{"formula": "Ag4ScGa3(SO4)8", "sg": "C2/m", "xc": "r2SCANh", "total magnetic moment per atom [μB/atom]": 0.00}
{"formula": "Ti2NbMo2", "sg": "No. 166", "xc": "r2SCAN", "remark": "the magnetic order is undecided", "total magnetic moment per atom [μB/atom]": 0.07}